Computed values

Ba4Ti3O10 (space group Fmm2, orthorhombic), hole trapped by its own lattice distortion by r²SCAN => trapping energy 0.42 eV, level above valence band 1.23 eV, distortion energy 0.81 eV
Sr3ScP3 (space group P21/c, monoclinic), self-trapped electron polaron by r2SCAN+rVV10 => trapping energy 0.07 eV, level below conduction band 0.24 eV, distortion energy 0.17 eV
NaErO2 (space group C2/c, monoclinic), hole trapped by its own lattice distortion by r²SCAN => trapping energy 0.55 eV, level above valence band 1.64 eV, distortion energy 1.09 eV
BiI3 (space group P-31m, trigonal), hole trapped by its own lattice distortion by r2SCAN+rVV10 => trapping energy 0.34 eV, level above valence band 1.10 eV, distortion energy 0.76 eV
Rb2Hg2SnTe4 (space group C2/m, monoclinic), hole trapped by its own lattice distortion by r2SCAN+rVV10 (remark: no self-trapped carrier was found) => trapping energy 0.00 eV
InAsSe3 (space group Cmc21, orthorhombic), self-trapped electron polaron by r2SCAN+rVV10 (remark: no self-trapped carrier was found) => trapping energy 0.00 eV
RuSe2 (space group Pa-3, cubic), self-trapped electron polaron by r²SCAN (remark: no self-trapped carrier was found) => trapping energy 0.00 eV
HgCd3Te4 (space group P-43m, cubic), hole trapped by its own lattice distortion by r2SCAN+rVV10 (remark: no self-trapped carrier was found) => trapping energy 0.00 eV
Ag2HgGeS4 (space group Pc, monoclinic), hole trapped by its own lattice distortion by r²SCAN (remark: no self-trapped carrier was found) => trapping energy 0.00 eV
ZrF4 (space group P21/c, monoclinic), hole trapped by its own lattice distortion by r²SCAN => trapping energy 2.01 eV, level above valence band 4.55 eV, distortion energy 2.54 eV
CdBeSe2 (space group Pna21, orthorhombic), self-trapped electron polaron by r²SCAN (remark: no self-trapped carrier was found) => trapping energy 0.00 eV
BN (space group F-43m, cubic), self-trapped electron polaron by r²SCAN (remark: no self-trapped carrier was found) => trapping energy 0.00 eV